First-principles data

r2SCAN (our DFT code, on a learned potential's structure, mesh ang: 32) predicts that the Cu Σ27(115) GB with O segregated to the large-volume substitutional site in the 3× supercell has an average segregation energy per defect of -0.0700 eV.
MP2 (PySCF, basis: jun-cc-pV(Q+d)Z) gives the insertion reaction SiHCl + Cl2HSi–Cl → Cl2HSi–SiHCl–Cl a dissociation energy of the complex back to reactants of 21.56 kJ/mol.
HSE06+SOC predicts that the Ga dopant occupying Si site 1 in layer 1 of an amorphous Ti0.50(Si,Ge)0.50 contact to Si0.5Ge0.5 (2 Ge and 2 Si nearest neighbors, sample 13) has a segregation energy with respect to a bulk site of -0.43 eV and a shift in the Schottky barrier for electrons of 0.110 eV.
HSE06 (VASP, on relaxed structures, arrangements: 3) predicts that the Ge jump along the O-Si⁴⁺-O unit around site 16 (Si-O-Si bond angles of 129° and 152°) in model D of the Si(110)-SiO2 interface has an energy of formation relative to the atom in the silicon crystal of 3.68 eV.
r2SCAN (our DFT code, on VASP's structure, k points: 4) gives the Si/amorphous Co0.50Si0.50 interface (sample 1) with As in place of Si at site 2 of layer 2 (neighboring atoms: 1 Co and 4 Si) a segregation energy with respect to a bulk site of -0.65 eV and a shift in the Schottky barrier for electrons of -0.140 eV.
r2SCAN (VASP, free layers: 3, k points: 12, layers: 7) gives oxygen on Re(0001) at +0.5% strain an oxygen adsorption energy (θ = 1/4 ML) of -3.76 eV and a work-function change Δφ at 1/4 monolayer of 0.06 eV.
HSE06 (our DFT code, unrelaxed, k points: 2) gives the Si/amorphous Ti0.50Si0.50 interface (sample 15) with Ga in place of Si at site 3 of layer 1 (neighboring atoms: 2 Ti and 3 Si) a segregation energy with respect to a bulk site of -1.10 eV and a shift in the Schottky barrier for electrons of 0.129 eV.
r2SCAN predicts that a Σ5(310) grain boundary in Cu, second form, with C in hole 2 has an average segregation energy per defect of -0.84 eV, a γ_GB of 0.61 J/m^2 and an excess volume of 0.606 Å.
HSE06+SOC gives the boron impurity occupying silicon site 1 in plane 2, surrounded by 4 Si, at an amorphous Ti0.50Si0.50 contact on silicon (sample 26) a segregation energy with respect to a bulk site of -0.83 eV and a shift in the Schottky barrier for electrons of 0.162 eV.
r2SCAN (our DFT code, free layers: 2, k points: 12, layers: 4) predicts that O/Rh/Ru/Rh(111) has an oxygen adsorption energy (θ = 1/4 ML) of -1.98 eV and an adsorption energy E_ads of the O added between 1/4 and 1/2 ML of -1.30 eV.
r2SCAN (our DFT code, on a learned potential's structure, mesh ang: 28, transmission mesh ang: 130) gives a Σ3(111) grain boundary in Rh with P for its roomy atom and P for its tight atom, in a 2-fold cell a GB resistance-area product (RA) of 1.284 fΩ m².
r2SCAN (CP2K, on a learned potential's structure, mesh ang: 28, transmission mesh ang: 130) predicts that a Σ5(310) grain boundary in Mo with S in hole 1, in a 2-fold cell has a GB resistance-area product (RA) of 0.863 fΩ m².